HSE06 hybrid DFT run on Ga2O3 (C2/m), Cu migration by the interstitial mechanism, β-phase, charge +1 finished: Em along [0 1 0] = 0.16 eV
r2SCAN+rVV10 with HSE06 band edges run on Al4P6S18 (C2, #5), fluorine-for-sulfur substitution (F(S)), Wyckoff 4c, x = 0.08, y = 0.02, z = 0.76, in the chemical potential limit that most favors the defect (remark: further charges may be stable) finished: defect formation energy ΔHD,q (q = +1, EF = EV) = 0.36 eV, defect formation energy ΔHD,q (q = 0, EF = EV) = 1.71 eV, defect formation energy ΔHD,q (q = -1, EF = EV) = 2.94 eV
r2SCAN with HSE06 band edges run on Y4Si2O7S3 (I41/amd), N on S's site, site 16f at 0.35 0 0 finished: acceptor ionization energy (0/−) = 0.84 eV, (0/−) CTL below the CBM = 2.70 eV
r2SCAN+rVV10 run on SbTe2 (P-3m1, #164) finished: energy of exfoliation = 22.0 meV/Å², energy cost per atom of exfoliating a layer = 108 meV per atom, exfoliation energy for a more favorable stacking order = 23.9 meV/Å², single-layer electronic density of states at the Fermi energy = 0.63 per eV per atom, work function of the layer = 5.19 eV